## YCuO<sub>2</sub> [P2/c]
r²SCAN results
volume: 14 Å³/atom

## AlSi2C2N [P3m1]
HSE06 results
calculated least direct gap: 3.07 eV

## Zn<sub>4</sub>GeAs<sub>2</sub>S<sub>3</sub> [I-4m2]
r²SCAN results
bulk modulus: 75 GPa

## Li2PtIn [F-43m], wavelength: 633, thickness: 10
PBEsol, for the best-conducting or the mean polarisation results
remark: above a zero of ε1 at 3.93 eV that is too damped to count
energy of the lowest plasmon for the best-conducting or the mean polarisation: 12.40 eV